Computed values

* GaS (R-3m): r2SCAN+rVV10 crystal density 3.92 g/cm³, E_compound − E_competing phases 6 meV/atom [experimental value: GaS (hexagonal (lamellar), P63/mmc): density 3.86 g/cm³]
* BeI4Mg (I41/a, no. 88): r2SCAN+rVV10 total magnetic moment per atom 0.00 μB per atom
* CuF6Li3 (R3, no. 146): r2SCAN meta-GGA (remark: the magnetic order is undecided) site magnetic moment (max.) 1.22 Bohr magnetons, magnetisation μ0M 0.25 T, E(lowest non-FM order) − E(FM) 0.0 meV per magnetic atom
* As2KO8Ta (P-3m1, no. 164): r2SCAN meta-GGA atomic volume 15.6 Å3/atom